DFT results

We ran r²SCAN+rVV10 shifted to the HSE06 gap on monoclinic C₁₂H₁₁Br₄NO₂ (P2₁) and found that its onset of direct absorption at 1 per μm is 5.19 eV, its computed onset above band gap is 0.12 eV, its onset of direct absorption at 10 per μm is 5.94 eV, its direct absorption at 589 nm is 0.00 per μm and its efficiency of an ideal solar cell 0.5 μm thick by direct absorption is 0.0 %.
We ran r2SCAN meta-GGA on Mg2BN2Br (C2/c) and found that its mean Bader charge (Mg) is 1.72 e, its mean Bader charge (B) is 2.21 e, its mean Bader charge (N) is -2.38 e and its mean Bader charge (Br) is -0.89 e.